compound & symmetry & system & method & remark & result \\
\hline
YScGa$_4$N$_6$ & #8 & - & rev-vdW-DF2 & - & calculated E$_g$^dir 2.602 eV \\
ordered Mg$_{0.5}$Cd$_{0.5}$Cu$_2$SiSe$_4$ & #6 & +2% equibiaxial strain in (001) & PBE & doubtful & directional harmonic mean hole mass ⟨1/m$_h$*⟩⁻¹ 0.330 m_0 \\
CdCl2-type nickel chloride & - & +2% equibiaxial strain in (0001) & r²SCAN+rVV10 & without LO-TO splitting & highest-frequency Γ mode without LO–TO splitting 269 cm^-1 \\
corundum-type gallium oxide & - & - & PBEsol & - & energy relative to the C2/m phase 8.70 meV/atom \\